Computed values

Task: estimate the HSE06 on r2SCAN geometries (VASP) result for Se on Si's site at the stacking fault (4,1) on (0001) in SiC in P63mc (4H polytype, Zhdanov numbers counted towards the Si face, charge 0) (remark: not checked against measurements; a lower structure may be missing).
Answer: E<sub>seg</sub> (site nearest the SF plane vs. bulk k site, negative = bound) 0.052 eV and segregation energy E<sub>seg</sub> from the bulk cubic (k) site to the most favourable site near the fault (negative for binding) -0.014 eV

Q: What does r²SCAN give for Al substituting for Ti at the (001) stacking fault in titanium disilicide in #70 (with a shift of 1/4[110], axes b < a < c) (remark: not checked against measurements)?
A: The ΔE<sub>seg</sub> (site adjacent to the fault plane, nearest position, negative = segregation favored) is -0.180 eV.

Q: What does PBEsol on rescaled r2SCAN geometries (VASP) give for Ge on Ru's site at the intrinsic stacking fault on (111) in Ru in Fm-3m (remark: not checked against measurements; the reference site may not be converged)?
A: The ΔE<sub>seg</sub> (site adjacent to the fault plane, nearest position, negative = segregation favored) is 0.433 eV and the segregation energy at the lowest-energy site near the fault (negative = bound) is -0.056 eV.

Q: What does HSE06 on r2SCAN geometries (VASP) give for Ge_Ga at the (111) CTB in gallium phosphide in #216 (a rotation twin, charge +1) (remark: not checked against measurements; uncertain by about 0.005 eV from the potential step across the fault)?
A: The dopant segregation energy at the site closest to the fault plane, taken from the side of the polar fault with the lower dopant energy, negative values meaning segregation is favored is 0.006 eV and the minimum segregation energy over sites near the planar fault, for the side of the polar fault on which the defect has the lower energy, negative if bound to the fault is -0.005 eV.

Task: estimate the PBEsol on r2SCAN geometries result for interstitially incorporated copper at the (10-10)-plane IDB* between inversion domains in gallium nitride in #186 (charge +1) (remark: not checked against measurements).
Answer: segregation energy at the lowest-energy site in the fault (negative = bound) -0.952 eV

Q: What does r²SCAN give for Al substituting for Si at the (110) stacking fault in tungsten disilicide in #139 (with a shift of 1/4[1-11]) (remark: not checked against measurements)?
A: The ΔE<sub>seg</sub> (site adjacent to the fault plane, nearest position, negative = segregation favored) is -0.183 eV.

Q: What does r2SCAN+rVV10 on rescaled rev-vdW-DF2 geometries give for one aluminum atom incorporated on the iridium sublattice of IrSi at 0.6 Å below the silicon-terminated (011) face (axes b < a < c, Al relaxes off the site) (remark: the same calculation in rev-vdW-DF2 missed its lab check on pure metals; reference state: a whole plane shifted sideways, so it may depend on the slab's size)?
A: The seg. energy (ref. like site at depth 3.5 Å, negative favors this site) is 0.22 eV.

Task: estimate the RPBE on r2SCAN geometries result for Rh_Ag at the unstable stacking fault along the 1/6[11-2] slip path on (111) in silver in #225 (remark: not checked against measurements).
Answer: ΔE<sub>seg</sub> (site adjacent to the fault plane, nearest position, negative = segregation favored) 0.056 eV and segregation energy at the lowest-energy site near the fault (negative = bound) -0.001 eV

Q: What does PBEsol on r2SCAN geometries give for Si_Rh at the (111) intrinsic stacking fault in rhodium in #225 (remark: not checked against measurements)?
A: The ΔE<sub>seg</sub> (site adjacent to the fault plane, nearest position, negative = segregation favored) is -0.125 eV.

Q: What does PBEsol on r2SCAN geometries give for interstitial Cr at the (111) extrinsic stacking fault in silicon in #227 (charge +1) (remark: not checked against measurements)?
A: The segregation energy E<sub>seg</sub> for the most favourable site at or adjacent to the fault (negative for binding) is 0.004 eV.

Task: estimate the RPBE on r2SCAN geometries result for Pd on Rh's site at the antiphase boundary on (110) in RhAl in Pm-3m (with a shift of 1/2[1-11], after sliding sideways from the ideal structure) (remark: not checked against measurements).
Answer: ΔE<sub>seg</sub> (site adjacent to the fault plane, nearest position, negative = segregation favored) -0.623 eV

Task: estimate the HSE06 on r2SCAN geometries (VASP) result for Zn substituting for Ga at the (110) antiphase boundary in gallium arsenide in #216 (after sliding sideways from the ideal structure, charge -1) (remark: not checked against measurements).
Answer: ΔE<sub>seg</sub> (site adjacent to the fault plane, nearest position, negative = segregation favored) 0.270 eV and segregation energy at the lowest-energy site near the fault (negative = bound) -0.054 eV

Task: estimate the HSE06 on r2SCAN geometries (VASP) result for interstitial Au at the (111) extrinsic stacking fault in germanium in #227 (charge +1) (remark: not checked against measurements; the reference site may not be converged).
Answer: segregation energy E<sub>seg</sub> for the most favourable site at or adjacent to the fault (negative for binding) -0.113 eV

Task: estimate the PBEsol on r2SCAN geometries result for Si_Nb at the (112) CTB in niobium in #229 (after sliding sideways from the ideal structure) (remark: not checked against measurements; the reference site may not be converged).
Answer: ΔE<sub>seg</sub> (site adjacent to the fault plane, nearest position, negative = segregation favored) -0.129 eV

Task: estimate the PBEsol on r2SCAN geometries result for Ta substituting for Ni at the (110) antiphase boundary in nickel monoaluminide in #221 (with a shift of 1/2[1-11], after sliding sideways from the ideal structure) (remark: not checked against measurements).
Answer: ΔE<sub>seg</sub> (site adjacent to the fault plane, nearest position, negative = segregation favored) -0.677 eV

Task: estimate the rev-vdW-DF2 result for Cu in place of one Mo atom in the top plane of the Mo(111) surface (remark: this method missed its lab check on pure metals; reference state: run without spin, though it may be magnetic).
Answer: seg. energy (ref. like site at depth 5.2 Å, negative favors this site) -1.62 eV

Task: estimate the RPBE on rescaled rev-vdW-DF2 geometries result for the Ge_Sc defect in the topmost plane of the Sc-terminated (010) surface of ScSi (axes c < a < b) (remark: the same calculation in rev-vdW-DF2 missed its lab check on pure metals; run without spin, though it may be magnetic; reference state: run without spin, though it may be magnetic).
Answer: seg. energy (ref. like site at depth 4.8 Å, negative favors this site) -1.19 eV

Q: What does PBEsol on r2SCAN geometries give for the tantalum vacancy at the unstable stacking fault (USF) on (110) for a slip vector of 1/2[1-11] in tantalum in #229 (remark: not checked against measurements)?
A: The ΔE<sub>seg</sub> (site adjacent to the fault plane, nearest position, negative = segregation favored) is -0.617 eV.

Q: What does RPBE on r2SCAN geometries give for Nb on Al's site at the antiphase boundary on (112) in RuAl in Pm-3m (with a shift of 1/2[11-1], after sliding sideways from the ideal structure) (remark: not checked against measurements; may be too low, as whole planes slid)?
A: The ΔE<sub>seg</sub> (site adjacent to the fault plane, nearest position, negative = segregation favored) is 0.286 eV and the segregation energy at the lowest-energy site near the fault (negative = bound) is 0.210 eV.

Task: estimate the PBEsol on rescaled r2SCAN geometries (VASP) result for Y_Au at the (111) intrinsic stacking fault in gold in #225 (remark: not checked against measurements).
Answer: ΔE<sub>seg</sub> (site adjacent to the fault plane, nearest position, negative = segregation favored) -0.031 eV

Task: estimate the HSE06 on r2SCAN geometries result for Li interstitial at the (111) CTB in zinc selenide in #216 (a rotation twin, charge +1) (remark: not checked against measurements).
Answer: minimum segregation energy over sites in the planar fault, for the side of the polar fault on which the defect has the lower energy, negative if bound to the fault 0.000 eV and minimum segregation energy over sites near the planar fault, for the side of the polar fault on which the defect has the lower energy, negative if bound to the fault -0.004 eV

Q: What does rev-vdW-DF2 give for Al in place of one Ni atom 0.7 Å below the Ni-terminated δ-Ni2Si(100) surface (axes b < a < c, Al relaxes off the site) (remark: this method missed its lab check on pure metals; reference state: a host atom moved far off its site)?
A: The seg. energy (ref. like site at depth 3.8 Å, negative favors this site) is -0.54 eV.

Task: estimate the RPBE on r2SCAN geometries result for Ti_Cu at the (111) CTB in copper in #225 (remark: not checked against measurements).
Answer: ΔE<sub>seg</sub> (site adjacent to the fault plane, nearest position, negative = segregation favored) 0.024 eV and segregation energy at the lowest-energy site near the fault (negative = bound) -0.008 eV

Q: What does PBEsol on r2SCAN geometries give for Ca substituting for Al at a prismatic stacking fault (PSF) on (11-20) in aluminum nitride in #186 (with a shift of 1/2[1-101], charge -1) (remark: not checked against measurements)?
A: The ΔE<sub>seg</sub> (site adjacent to the fault plane, nearest position, negative = segregation favored) is -0.650 eV.